Computed values

orthorhombic CoNi3Si8 [No. 47], B_i (q = 0) defect, 24-atom simulation cell by DFT-LDA => maximum change in position of a host atom 0.413 Å
phenacite-type germanium nitride, H_i (q = 0) defect, 28-atom simulation cell by GGA-PBEsol => maximum change in position of a host atom 0.296 Å
orthorhombic AsGa3Sb2 [No. 44], F_i (q = 0) defect, 30-atom simulation cell by r²SCAN => maximum change in position of a host atom 0.264 Å
2H-copper scandium oxide, V_O (q = 0) defect, 32-atom simulation cell by GGA-PBE => maximum change in position of a host atom 0.363 Å
MgSi2 [R-3m], neutral Mg interstitial, 48-atom cell by GGA-PBEsol => maximum change in position of a host atom 0.507 Å
Ga2S2Te [I41md], neutral Li interstitial, 30-atom cell by GGA-PBE => maximum change in position of a host atom 0.096 Å
SnGeO4 [Cmmm], neutral F interstitial, 24-atom cell by GGA-PBEsol => maximum change in position of a host atom 0.912 Å
monoclinic Co2GeSi [No. 4], N_i (q = 0) defect, 32-atom simulation cell by GGA-PBEsol => maximum change in position of a host atom 0.314 Å
orthorhombic Hf3O8Zr [No. 25], Cu_i (q = 0) defect, 24-atom simulation cell by GGA-PBEsol => maximum change in position of a host atom 0.196 Å
MgZnO2 [P3m1], neutral Cu interstitial, 32-atom cell by GGA-PBE => maximum change in position of a host atom 0.980 Å
rhombohedral AlInO3 [No. 161], F_i (q = 0) defect, 40-atom simulation cell by GGA-PBE => maximum change in position of a host atom 0.274 Å
TaMo2ReS8 [Pmm2], neutral Re interstitial, 24-atom cell by r2SCAN+rVV10 => maximum change in position of a host atom 0.196 Å
YSi2TaO8 [I-4m2], neutral O vacancy (site 1 of 2), 36-atom cell by GGA-PBEsol => maximum change in position of a host atom 0.175 Å
InGaNAs [R3m], neutral In vacancy, 28-atom cell by GGA-PBEsol => maximum change in position of a host atom 0.613 Å
CuPt-ordered GaAlAs2 [R3m], neutral F interstitial, 28-atom cell by GGA-PBEsol => maximum change in position of a host atom 0.288 Å
YLuTa2O8 [C2], neutral O interstitial, 24-atom cell by GGA-PBE => maximum change in position of a host atom 0.556 Å
tetragonal NRuTa [No. 129], Ta_Ru (q = 0) defect, 24-atom simulation cell by GGA-PBE => maximum change in position of a host atom 0.135 Å
ZrMoN2 [P-6m2], neutral O interstitial, 32-atom cell by r²SCAN => maximum change in position of a host atom 2.273 Å
rhombohedral Ge3Sn [No. 160], Ge_i (q = 0) defect, 28-atom simulation cell by GGA-PBEsol => maximum change in position of a host atom 0.125 Å
trigonal CGe2Si3 [No. 156], V_Si (q = 0) defect (next to 1 C), 24-atom simulation cell by GGA-PBEsol => maximum change in position of a host atom 0.376 Å
monoclinic HZO [No. 11], V_O (q = 0) defect (site 4 of 4), 24-atom simulation cell by GGA-PBEsol => maximum change in position of a host atom 0.176 Å
hexagonal tantalum arsenide [No. 187], B_i (q = 0) defect, 36-atom simulation cell by GGA-PBEsol => maximum change in position of a host atom 0.175 Å
hexagonal hafnium nitride [No. 194], O_i (q = 0) defect, 36-atom simulation cell by r²SCAN => maximum change in position of a host atom 0.279 Å
orthorhombic CdZn11 [No. 25], O_i (q = 0) defect, 24-atom simulation cell by GGA-PBE => maximum change in position of a host atom 1.410 Å